Calculated properties

Q: What does LDA give for tetragonal ordered In0.75Ga0.25Te in I422 (remark: doubtful: the cell and its end members may not have kept one structure)?
A: The mixing enthalpy with respect to I4/mcm InTe and I4/mcm GaTe is 28.02 meV/atom.